Simulation summary

formula	symmetry	case	method	remark	result
Ag2Al2SSe2Te	C2	(001) in-plane biaxial strain of +1%	r2SCAN	-	strain energy Es 1.108 meV/atom; average in-plane stress (tensile positive) 0.697 GPa
PSi	P-3m1	(0001) in-plane biaxial strain of -2%	PET-OMat-S+D3(BJ) (machine-learned potential)	-	strain energy Es 9.611 meV/atom; average in-plane stress (tensile positive) -4.200 GPa
Mg2Se4TeZn3	R3m	under uniaxial strain of -3.6% in the [1-100] direction	SevenNet-l3i5 (machine-learned potential)	-	strain energy Es 5.006 meV/atom; uniaxial stress σ (positive in tension) -1.625 GPa
AsBa4BiO8	Cmmm	under uniaxial strain of -1.5% in the [100] direction	r2SCAN	-	strain energy Es 1.595 meV/atom; uniaxial stress σ (positive in tension) -2.053 GPa
27R-CSi	-	(0001) in-plane biaxial strain of +1.6%	r2SCAN	-	strain energy Es 9.945 meV/atom; average in-plane stress (tensile positive) 9.338 GPa
wurtzite-derived N2SiZn	-	(001) in-plane biaxial strain of -1%	PBEsol	-	strain energy Es 3.005 meV/atom; average in-plane stress (tensile positive) -4.767 GPa
Cu2Hf	P6/mmm	(0001) in-plane biaxial strain of +2.25%, no out-of-plane cell relaxation	HSEsol	doubtful	strain energy Es 16.08 meV/atom
AsNbPTa	Pmm2	(001) in-plane biaxial strain of -1%	SevenNet-l3i5 (machine-learned potential)	-	strain energy Es 3.267 meV/atom; average in-plane stress (tensile positive) -3.070 GPa
Cu2In2S3Te	C2	+1.2% [100]/[010] shear strain	PET-MAD-S 1.6+D3(BJ) (machine-learned potential)	-	strain energy Es 0.387 meV/atom; tangential stress 0.435 GPa
Ge2InO7Y	C2	(001) in-plane biaxial strain of +2%, no out-of-plane cell relaxation	PET-OMAD-S (machine-learned potential)	-	strain energy Es 9.446 meV/atom; average in-plane stress (tensile positive) 5.456 GPa
Ga2Te3	I41md	(001) in-plane biaxial strain of -1.5%	PET-MAD-S 1.6 (machine-learned potential)	-	strain energy Es 3.068 meV/atom; average in-plane stress (tensile positive) -0.954 GPa
S2SeTeZn4	I-4	(100) in-plane biaxial strain of -2%	Stillinger-Weber (force field)	-	strain energy Es 6.543 meV/atom; average in-plane stress (tensile positive) -2.325 GPa
3R-MoS2	R3m	+2% uniaxial strain along [1-100]	r²SCAN+D3(BJ)	-	strain energy Es 4.598 meV/atom; uniaxial stress σ (positive in tension) 4.092 GPa
CsCuK4O2Se	P4/mmm	under uniaxial strain of -0.75% in the [001] direction	PBEsol	-	strain energy Es 0.282 meV/atom; uniaxial stress σ (positive in tension) -0.430 GPa
Ba3OS2	P-3m1	uniaxial [1-100] strain of +2.4%, laterally clamped	mBEEF	-	strain energy Es 2.664 meV/atom; uniaxial stress σ (positive in tension) 1.430 GPa
BiIn2Ni4SbTi4	I-4	(001) in-plane biaxial strain of -1.5%	PBEsol	-	strain energy Es 6.279 meV/atom; average in-plane stress (tensile positive) -3.990 GPa
NbP2	C2/m	(001) in-plane biaxial strain of -0.5%	SCAN+rVV10	-	strain energy Es 0.874 meV/atom; average in-plane stress (tensile positive) -1.633 GPa
ordered Hf0.5Zr0.5O2	Cmmm	(100) in-plane biaxial strain of +1.5%	r²SCAN-L	-	strain energy Es 8.816 meV/atom; average in-plane stress (tensile positive) 7.802 GPa
Bi2BrISe2	Pm	under uniaxial strain of +0.8% in the [001] direction	LDA	-	strain energy Es 0.192 meV/atom; uniaxial stress σ (positive in tension) 0.258 GPa
Mo2SSe7W2	Cm	under uniaxial strain of -1% in the [001] direction	PET-MAD-S 1.6+D3(BJ) (machine-learned potential)	-	strain energy Es 1.092 meV/atom; uniaxial stress σ (positive in tension) -1.743 GPa
ordered GaTe0.5Se0.5	P-6m2	under uniaxial strain of -1.2% in the [11-20] direction	vdW-DF2	-	strain energy Es 0.814 meV/atom; uniaxial stress σ (positive in tension) -0.695 GPa
B2NP	Pmc21	+3.6% biaxial strain in the (001) plane, other dimensions held	PBEsol	-	strain energy Es 40.02 meV/atom; average in-plane stress (tensile positive) 19.37 GPa
WZ InP	-	uniaxial [1-100] strain of +1.5%, laterally clamped	WC	-	strain energy Es 1.882 meV/atom; uniaxial stress σ (positive in tension) 1.666 GPa
AlBP2	R3m	+2% uniaxial strain along [0001], other dimensions held	LDA	-	strain energy Es 5.343 meV/atom; uniaxial stress σ (positive in tension) 5.531 GPa